When Sr4FeO5 (P21/m, #11) is calculated with r2SCAN+U, the enthalpy of formation is -2.72 eV atom⁻¹.
When Mn2F5 (C2/c, #15) is calculated with r2SCAN+U, the enthalpy of formation is -2.82 eV atom⁻¹.
We ran r2SCAN meta-GGA on NaLiBa2F6 (P4/mmm) and found that its enthalpy of formation is -3.69 eV atom⁻¹.
When Sc3Ti2VSi3 (Pmmn, #59) is calculated with GGA-PBE, the enthalpy of formation is -0.68 eV atom⁻¹.
We ran r2SCAN+rVV10 on Eu2PO3N (C2/m, #12) and found that its enthalpy of formation is -2.62 eV atom⁻¹.
We ran HSEsol on NbS4 (C2/m, #12) and found that its enthalpy of formation is -0.77 eV atom⁻¹.
When Cs2GeF6 (Fm-3m) is calculated with r2SCAN+rVV10, the enthalpy of formation is -3.06 eV atom⁻¹.
We ran r2SCAN+U on Cs5Tl2Mn2F11 (Amm2, #38) and found that its enthalpy of formation is -2.71 eV atom⁻¹.
We ran r2SCAN+U on NiO2 (Pnnm, #58) and found that its enthalpy of formation is -0.60 eV atom⁻¹.
We ran r2SCAN meta-GGA on Na3PtH5 (Imm2, #44) and found that its enthalpy of formation is -0.35 eV atom⁻¹.
When NaTl3Be2F8 (P-3m1, #164) is calculated with HSE06 hybrid DFT, the enthalpy of formation is -2.68 eV atom⁻¹.
We ran GGA-PBE on Hf3Ir2Pt13Sn2 (P4/mmm, #123) and found that its enthalpy of formation is -0.74 eV atom⁻¹.